gas-phase reaction Ru(EtCp)2 + H2 → Ru(EtCp)H + EtCpH; transition-state theory on ωB97M(2)//PBE0-D3(BJ) (remark: not checked against measurements; the saddle lies below the separated products; far from the other functionals; oxidative addition wasn't searched); log10 of the rate per molecule in s⁻¹ under 100 Pa of the co-reactant (200 °C) -31.0; log10 of the rate per molecule in s⁻¹ under 100 Pa of the co-reactant (300 °C) -23.6; log10 of the rate per molecule in s⁻¹ under 100 Pa of the co-reactant (400 °C) -18.4
gas-phase dissociative ionization e⁻ + InMe2(AsH3) → InMe(AsH3) + CH3⁺ + 2 e⁻; ωB97M-V//ωB97X-D3(BJ) (remark: not checked against measurements); thermochemical threshold energy at 0 K 10.90 eV
Al substituting for Co at the B20 CoSi(001)/O-terminated α-quartz SiO2(0001) coincidence interface, 1.54 nm² of interface per solute atom, surface cell ratio 8:7, relative rotation 0°, residual SiO2 strain 2.9% / 1.8%; GGA-PBEsol (remark: the same calculation in r2SCAN missed its lab check; an idealized interface, with no sites tried inside the SiO2; the partner has distorted; the host has moments that may be an artifact; the interface was relaxed in a higher electronic state; the fracture surfaces are metastable; the conductor would break within itself first; the bare oxygen-rich face may have a lower form); Rice-Wang change in the work of separation per solute atom (negative if embrittling) (solute on the CoSi fracture surface) 0.06 eV
bare Mo(110) surface, reaction Mo(CO)6 → Mo(CO)6* (between the inhibitors) at a full inhibitor layer of 2,2,6,6-tetramethyl-3,5-heptanedione (enol) (bound by Hthd → C11H19O2* + ½ H2; 1.3 per nm²), 1.54 nm² surface unit cell, gas-phase pressure of 10 Pa; transition-state theory on optB88-vdW//r²SCAN+rVV10 (remark: not checked against measurements; from a constrained structure, not a true saddle; the top may be a constrained point on the way into the layer; with estimated vibrations); log10 of the rate constant of the reaction from the adsorbed state in s⁻¹ (250 °C) 11.6
SiH(CH3)2 adsorbed on W(110); rev-vdW-DF2; net Bader charge on the adsorbate -0.31 e; work function change on adsorption (one adsorbate per 1.14 nm²) -0.59 eV; highest harmonic wavenumber of the adsorbate 3032 cm-1
amorphous Ga-Zn-O with Ga:Zn = 5:1, Ga atom (neighbours O at 1.80, 1.83 and 1.89 Å; nearest metal Ga at 2.74 Å; 1.8 Å from the defect) with the most spin in its sphere at an O vacancy holding one H (charge 0; as H on metal; the missing O was bonded to 3 Ga; nearest metals Ga at 1.6 Å, Ga at 1.8 Å, Ga at 2.0 Å, Ga at 3.5 Å and Ga at 3.5 Å); r²SCAN (remark: not checked against measurements; a learned potential made the glass; the structure isn't a minimum in HSE06; this method's Ga and In couplings were 30 to 70% too small in two measured radicals; the isotropic part lacks core polarization; this form is never the stable one in HSE06); isotropic ⁶⁹Ga hyperfine coupling 1472 MHz; principal ⁶⁹Ga hyperfine value (smallest in size) 1401 MHz; principal ⁶⁹Ga hyperfine value (middle in size) 1406 MHz; principal ⁶⁹Ga hyperfine value (largest in size) 1610 MHz
SiH3CH3* on mixed Ru/Si-terminated RuSi(110) (CsCl structure); r²SCAN+rVV10//rev-vdW-DF2 (remark: the same calculation in rev-vdW-DF2 missed its lab check on binding energies); harmonic free energy of adsorption at 10 Pa (200 °C) -0.67 eV; harmonic free energy of adsorption at 10 Pa (300 °C) -0.42 eV; harmonic free energy of adsorption at 10 Pa (400 °C) -0.18 eV
pristine Ru(0001), C atom (bonded to 3 H and C) of intact adsorbed SiMe3(OEt), adsorbed at an areal density of 0.99/nm²; PBEsol ΔSCF on r²SCAN+rVV10 geometries (remark: not checked against measurements; at best metastable, as a reacted form is lower); core-level C 1s binding-energy shift (relative to C bonded to 3 H and C in gaseous SiMe3(OEt), after adding the adsorbate-free surface's work function) -0.73 eV
pristine surface of amorphous InGaZnO4, surface Ga atom (bonded to 4 O, and to N of the adsorbate; 1.8 Å below the adsorbate-free surface's top heavy atom) beside intact adsorbed Ti(NMe2)4, adsorbed at an areal density of 0.86/nm²; PBEsol ΔSCF on r²SCAN+rVV10 geometries (remark: its lab check passed, but had no case like this; one small patch, and a learned potential made the glass; at best metastable, as a reacted form is lower); core-level Ga 2p3/2 binding-energy shift (relative to the substrate's own line) -0.25 eV
W(110)/m-HfO2(010)/W(110) MIM structure with 5.6 added oxygen atoms per nm², W atom (bonded to 1 O at 2.04 Å and 10 W at 2.71 to 3.18 Å; bonded to the added O; 4.4 Å into the electrode from the electrode's outer plane) at interstitial O (3.5 Å into the electrode from the electrode's outer plane) in a stack; LAK ΔSCF on r²SCAN geometries (remark: atoms' shifts narrowly missed their lab check; one small model of the interface); core-level W 4f binding-energy shift (relative to the same atom without the defect) 0.20 eV
zinc-blende InAs (F-43m), Ru on In's site; HSE (remark: a further charge may be stable; this method missed its lab check); highest stable charge 1 e; lowest stable charge 0.00 e
gaseous TiCl(OMe)2⁻, triplet, anion of: chlorodimethoxotitanium; ωB97X-D3(BJ) (remark: a ground state's spin is unsure); zero-point energy 2.226 eV
Rh1 Si1 Y1 (Pnma), r2SCAN cell and atomic positions, with c > a > b; HSE06 + Boltzmann transport with a constant mean free path (remark: not checked against measurements); transverse orbital magnetoresistance Δρ/ρ (averaged over three axes, with field times mean free path at 100 T nm) 0.43 %; transverse orbital magnetoresistance Δρ/ρ (averaged over three axes, with field times mean free path at 1000 T nm) 21 %; longitudinal orbital magnetoresistance Δρ/ρ (averaged over three axes, with field times mean free path at 100 T nm) 0.18 %; longitudinal orbital magnetoresistance Δρ/ρ (averaged over three axes, with field times mean free path at 1000 T nm) 8.5 %
Ge(100)-(2×1), with one H on each dimer atom, reaction Ge-H* + BCl3 → Ge-BCl2* + HCl (ligand exchange on a hydrogen-ended surface), 1.28 nm² cell; r²SCAN+rVV10 (remark: not checked against measurements); activation barrier (from the adsorbed state) 1.35 eV; transition-state energy (relative to the separated reactants) 1.05 eV; reverse barrier (from the adsorbed products) 0.75 eV; overall barrier (largest rise from any state to a later one, desorption included) 1.35 eV
the gas-phase dissociative ionization e⁻ + FeCpH(CO) → FeCpH⁺ (rearranged) + CO + 2 e⁻; PBE0-D3(BJ)//ωB97X-D3(BJ) (remark: not checked against measurements); thermochemical threshold energy at 0 K 8.60 eV
Sn–Pb pair (neutral atoms, isolated), sign convention: + for a positive Pb end, state: lowest found; scalar-relativistic r²SCAN; dipole moment (1.5 Å apart) 0.24 D; dipole moment (1.6 Å apart) 0.24 D; dipole moment (1.8 Å apart) 0.22 D; dipole moment (2 Å apart) 0.21 D; dipole moment (2.2 Å apart) 0.27 D; dipole moment (2.4 Å apart) 0.36 D
hydroxylated monoclinic HfO2(-111) with terminal and bridging OH densities of 2.3 and 2.3 nm⁻² respectively, band of the C-C stretch of CH bonded to two C (the 2nd highest in wavenumber of 3 such; one mode per cell) at the reacting site after the step OH* + aniline → NHPh* + H2O, 1.3 nm² surface cell; GGA-PBEsol (remark: not checked against measurements; the product may have lower forms); infrared intensity (per cell, field normal to the surface) 0.1 km/mol
Lu–Hf pair (neutral atoms, isolated), lowest-energy electronic solution found, vs. two non-interacting atoms; scalar-relativistic ωB97M-V (remark: not checked against measurements; lacks spin-orbit coupling, which matters here); interaction energy (1.1 Å apart) 156.2 eV; interaction energy (1.2 Å apart) 97.91 eV; interaction energy (1.3 Å apart) 62.29 eV; interaction energy (1.4 Å apart) 40.00 eV; interaction energy (1.5 Å apart) 25.68 eV; interaction energy (1.6 Å apart) 16.46 eV
palladium silicide (P-62m), free-standing 0.32 nm thick (11-20) film, 5 atomic layers, unlike faces with the top one Pd-terminated and cut 0.44 Å above the next Pd layer, 300 K, current along [0001], by projection on atomic spheres; r²SCAN; share of the ballistic conductance (layer 1 from the top, Pd) 10.8 %; share of the ballistic conductance (layer 2 from the top, Pd) 28.3 %; share of the ballistic conductance (layer 3 from the top, Pd) 21.9 %; share of the ballistic conductance (layer 4 from the top, Si) 18.1 %; share of the ballistic conductance (layer 5 from the top, Pd) 20.8 %
an adlayer of NH3 on Sc/Si-terminated ScSi(010) (axes c < a < b), 1.16 nm² cell; RPBE//rev-vdW-DF2 (remark: not checked against measurements; at best metastable in rev-vdW-DF2; the program warned about an electronic state); mean adsorption energy per adsorbate (negative if bound) (8.6 per nm²) -0.24 eV
amorphous Al2O3 surface bearing 7.2 OH groups per nm², trimethylaluminium adsorbed on a full inhibitor layer of aniline (bound by aniline + OH* → C6H6N* + H2O; 4.5 per nm²), 1.11 nm² surface unit cell, gas-phase pressure of 10 Pa; transition-state theory on rev-vdW-DF2//r²SCAN+rVV10 (remark: not checked against measurements; one patch of a glass that a learned potential made; the slab has a lower form; with estimated vibrations); log10 of the equilibrium fractional coverage by the intact molecule, ignoring reactions (250 °C) -13.4
the gas-phase dissociation Fe(CO)4(SMe2) → Fe(CO)4 + Me2S; ωB97M-V//ωB97X-D3(BJ) (remark: not checked against measurements; the double hybrid and the other functionals disagree; a ground state's spin is unsure); bond dissociation energy at 0 K 1.06 eV
(101) face of α-cristobalite (SiO2) bearing 4.9 NH2 per square nanometre, reaction NH2* + aniline → NHPh* + NH3 (surface group's replacement), cell area 1.63 nm²; r²SCAN+rVV10 (remark: not checked against measurements; the surface is metastable, as it has a lower form); activation barrier (from the adsorbed state) 1.55 eV; transition-state energy (relative to the separated reactants) 0.79 eV; reverse barrier (from the adsorbed products) 1.50 eV; overall barrier (largest rise from any state to a later one, desorption included) 1.55 eV
Ga-doped rutile TiO2 with 2 Ga replacing Ti and 1 O vacancy per 8 formula units, most stable configuration found, cell and ions fully relaxed, Cm symmetry, ideal rutile axes (a ≤ b); DFT-LDA (remark: not checked against measurements; functionals disagree on whether it's polar; the cell is polar, so this may be a frozen ferroelectric's response; undoped rutile TiO2 comes out much too soft; includes local shifts around the defects); ionic polarization from formal charges 12.1 μC/cm²